DFT results

1. adsorbate-free Cu(111) against non-crystalline Si3N4 with 4.3 NH2 and 4.3 NH per square nanometre, initial uptake of isopropoxodimethylaluminium with no inhibitor, precursor pressure at the surface 10 Pa: transition-state theory on r²SCAN+rVV10 (no better than guessing on published processes) (remark: this method missed its lab check on sticking probabilities; first steps on ideal surfaces, not a film's selectivity; one patch of a glass that a learned potential made; the slab has a lower form; this approach missed its lab check on selectivity; uptake on Cu(111) may be too high) log10 of the relative uptake rate on Cu(111) versus Si3N4 at 150 °C 0.0, log10 of the relative uptake rate on Cu(111) versus Si3N4 at 250 °C 0.0, log10 of the relative uptake rate on Cu(111) versus Si3N4 at 350 °C 0.0